formula, symmetry, case, theory, remark, result, experimental value
TiV2Mn, Immm, "(100) surface, 4.4 Å film", PBEsol+SOC, doubtful, surface energy 2.80 J m⁻², -
hafnium platinum sulfide (Hf₄PtS₁₀), #12, -, SCAN+rVV10, doubtful, CBM effective mass 0.92 m_0, -
titanium tungsten carbide (Ti₂WC₂), #160, "substitutional Hf on the Ti site (Hf_Ti) (3-fold site), site fraction 1/14", r2SCAN+SOC, doubtful: it includes the strain energy of another functional's geometry, substitutional energy 0.22 eV, -
ordered Si₀.₅Ge₀.₅, #146, -, HSE06, -, calculated width of the largest electronic gap close to E_F 0.931 eV; calculated occupied-unoccupied gap 0.931 eV, "Si0.5Ge0.5 (alloy, amorphous): optical gap 1.45 eV (film, hydrogenated a-Si,Ge:H, about 50 at.% Ge, glow discharge, Tauc plot)"
scandium copper oxide (ScCu₂O₄), #88, -, BEEF-vdW, -, electronic density of states near the Fermi level (within about 0.4 eV) 0.376 states/eV per atom; DOS spin polarization near E_F 37.49 %; maximum local spin moment 0.241 μ_B, -
CaMnAsH, #129, -, r2SCAN, -, electronic density of states near the Fermi level (within about 0.2 eV) 0.410 states/eV per atom; DOS spin polarization near E_F -30.06 %; maximum local spin moment 4.065 μ_B, -
B-type Sc₂O₃, -, "substitutional Se on the O site (Se_O) (site 3 of 5), site fraction 1/27", r2SCAN0, -, calculated width of the largest electronic gap close to E_F 4.957 eV; calculated occupied-unoccupied gap 4.957 eV, undoped Sc2O3 (Ia-3): band gap 6.0 eV (approximate)
scandium hafnium nitride (Sc₃Hf₅N₈), #166, -, r2SCAN, -, cell length a 6.373 Å; c-axis length 15.62 Å; theoretical density 10.33 g/cm³; mean nearest-neighbour (NN) spacing 2.245 Å; mean bond length at the Hf site for 6-fold coordination 2.244 Å, -
InGa5P6, Pmm2, "neutral Ga vacancy (site 2 of 3), 24-atom cell", PBEsol, -, average outward movement of the atoms coordinating the defect site -0.162 Å; largest host-atom relaxation distance 0.245 Å, -
magnesium thallium chloride (MgTl₂Cl₄), #12, "(110) face, 10.8 Å thick film", r2SCAN, -, ionisation energy 6.48 eV, -
intermetallic Rh₃NiAl₄, #123, "substitutional Ir on the Rh site (Ir_Rh) (14-fold site), site fraction 1/12", PBEsol, -, electronic density of states near the Fermi level (within about 0.4 eV) 0.359 states/eV per atom, -
intermetallic CoNi₂Cu₅, #6, "neutral O at an interstitial site (Oᵢ), 32-atom supercell, referenced to the pure elements", r2SCAN, -, defect formation energy 0.53 eV, -